Computed values

| Compound | Space group | Functional | Average DOS within approximately ±0.2 eV of the Fermi level [states/eV per atom] |
|---|---|---|---|
| trigonal PdRu | P-3m1 | MS-PBEl | 1.283 |
| orthorhombic Hf2BAs | Cmcm | AM05 | 0.355 |